Q: What does r²SCAN give for a (112̄0)-oriented surface of BaLaTe₂ in R3̄m, No. 166 (4.6 Å film)?
A: The γ_surf is 0.60 J/m².

Task: estimate the SevenNet-l3i5 (machine-learned potential) result for a (0 0 1)-oriented surface of PtSbAs in P2₁/c, No. 14 (9.4 Å film).
Answer: γ_surf 0.55 J/m²

Q: What does r²SCAN+D4 give for a (1 0 0)-oriented surface of In₅AsSb₄ in I4̄, No. 82 (10.2 Å film) (remark: doubtful: the cells may differ in a second way, such as a distortion that only some of them made, so their differences needn't come from the stated change)?
A: The γ_surf is 0.69 J/m².

Q: What does r²SCAN+D3(BJ)-ATM give for a (112̄0)-oriented surface of Ba₄N₂HBr in R3̄m, No. 166 (6.0 Å film)?
A: The γ_surf is 0.67 J/m².

Q: What does HSE06 give for a (1 0 0)-oriented surface of Sr₂ScO₃Cl in P4/nmm, No. 129 (4.1 Å film)?
A: The γ_surf is 0.66 J/m².

Task: estimate the PET-OMat-S (machine-learned potential) result for a (1 1 0)-oriented surface of ScVAu₄ in P4/mmm, No. 123 (9.7 Å film).
Answer: γ_surf 1.00 J/m²

Q: What does PBEsol give for a (101̄0)-oriented surface of MgHfSn₂ in R3̄m, No. 166 (5.7 Å film)?
A: The γ_surf is 0.95 J/m².

Task: estimate the r²SCAN result for a (101̄0)-oriented surface of MgZn2-type LuRe₂ (9.2 Å film).
Answer: γ_surf 2.46 J/m²

Q: What does vdW-DF2 give for the (010) surface of MgHf5N6 in C2/m (9.5 Å film) (remark: doubtful: it includes the strain energy of another functional's geometry)?
A: The γ_surf is 2.59 J/m².

Q: What does r²SCAN give for the (10-10) surface of Nb2ZnAl3 in P63/mmc (8.9 Å film)?
A: The γ_surf is 2.02 J/m².

Task: estimate the r²SCAN+SOC result for a (101̄0)-oriented surface of RuZn₂Si in P6₃/mmc, No. 194 (3.4 Å film).
Answer: γ_surf 1.69 J/m²

Q: What does r²SCAN give for a (0 1 0)-oriented surface of La₃Ni₃Ge₂ in Cmcm, No. 63 (10.3 Å film)?
A: The γ_surf is 0.89 J/m².

Q: What does GAM give for a (1 0 0)-oriented surface of HfTiNiSi₂ in I4̄m2, No. 119 (3.8 Å film) (remark: doubtful: it includes the strain energy of another functional's geometry)?
A: The γ_surf is 1.99 J/m².

Q: What does MACE-MPA-0 (machine-learned potential) give for a (112̄0)-oriented surface of BaSrPd₂P₂ in P3̄m1, No. 164 (6.2 Å film)?
A: The γ_surf is 0.91 J/m².

Task: estimate the PBEsol result for a (101̄0)-oriented surface of NiCuSb₂ in P3̄m1, No. 164 (7.0 Å film).
Answer: γ_surf 0.85 J/m²

Q: What does mBEEF give for a (1 0 0)-oriented surface of CaPtZnAl₂ in I4mm, No. 107 (12.4 Å film) (remark: doubtful: it includes the strain energy of another functional's geometry)?
A: The γ_surf is 1.22 J/m².

Q: What does LDA give for a (1 0 0)-oriented surface of Sr₂Cu₂ZnO₂S₂ in I4/mmm, No. 139 (6.0 Å film) (remark: doubtful: it includes the strain energy of another functional's geometry)?
A: The γ_surf is 0.98 J/m².

Q: What does PET-OMAD-S (machine-learned potential) give for the (11-20) surface of HfTa2NbC4 in R3m (7.9 Å film)?
A: The γ_surf is 3.54 J/m².

Q: What does SG4 give for the (10-10) surface of Ta2CoAl3 in P63/mmc (13.2 Å film) (remark: doubtful: it includes the strain energy of another functional's geometry)?
A: The γ_surf is 2.35 J/m².

Task: estimate the HSE06 result for a (1 1 0)-oriented surface of Y₅PdIn₄ in P4/mmm, No. 123 (5.0 Å film) (remark: doubtful: it includes the strain energy of another functional's geometry).
Answer: γ_surf 0.93 J/m²

Task: estimate the PET-OMat-S (machine-learned potential) result for the (100) surface of Pd13Sn2 in P-1 (9.0 Å film).
Answer: γ_surf 1.38 J/m²

Q: What does r²SCAN+D3(BJ)-ATM give for a (1 0 0)-oriented surface of Ag₇In₃ in C2/m, No. 12 (21.9 Å film)?
A: The γ_surf is 0.99 J/m².

Task: estimate the PBEsol result for a (1 1 0)-oriented surface of Y₃Ru₂Ni in P4/mmm, No. 123 (9.5 Å film).
Answer: γ_surf 1.66 J/m²

Q: What does vdW-DF-C09 give for the (11-20) surface of Ba2PI in R-3m (9.4 Å film) (remark: doubtful: it includes the strain energy of another functional's geometry)?
A: The γ_surf is 0.73 J/m².

Q: What does r²SCAN give for a (1 0 0)-oriented surface of Co₃Pt₄Ni in I4/mmm, No. 139 (9.4 Å film)?
A: The γ_surf is 2.17 J/m².

Task: estimate the r²SCAN+SOC result for a (101̄0)-oriented surface of Pd₂Sn in P6̄2m, No. 189 (12.8 Å film) (remark: doubtful: it includes the strain energy of another functional's geometry).
Answer: γ_surf 1.34 J/m²

Q: What does MS-PBEl give for a (0 1 0)-oriented surface of ScWO₄ in Cmmm, No. 65 (13.9 Å film) (remark: doubtful: it includes the strain energy of another functional's geometry)?
A: The γ_surf is 0.58 J/m².

Task: estimate the r²SCAN+D3(BJ)-ATM result for the (010) surface of LuYO4 in Cm (9.1 Å film).
Answer: γ_surf 1.69 J/m²

Q: What does HSE06 give for a (0 1 0)-oriented surface of CoNiCu₄ in Cm, No. 8 (4.9 Å film) (remark: doubtful: it includes the strain energy of another functional's geometry)?
A: The γ_surf is 1.61 J/m².

Q: What does PET-OMAD-S (machine-learned potential) give for a (1 1 0)-oriented surface of V₂Rh₃ in Immm, No. 71 (4.3 Å film)?
A: The γ_surf is 2.03 J/m².

Q: What does MACE-MPA-0 (machine-learned potential) give for a (1 0 0)-oriented surface of wurtzite-derived beryllium silicon nitride (5.0 Å film)?
A: The γ_surf is 2.09 J/m².

Q: What does r²SCAN give for a (1 0 1)-oriented surface of Ti₃MoCo₂ in P4/mmm, No. 123 (11.4 Å film)?
A: The γ_surf is 2.69 J/m².